Simulation summary

[r²SCAN, with independent particles] MgZr2 in R-3m: film k at 365 nm = 3.26, thin-film refractive index (n) at λ = 365 nm = 1.89
[r²SCAN, with independent particles] Sr2PdGa in R3m: film k at 365 nm = 1.59, thin-film refractive index (n) at λ = 365 nm = 1.26